crystal; symmetry; theory; volume [Å³ per atom]
Bi₂ThSbO₄F₅; P2₁/m, monoclinic; r²SCAN; 15.3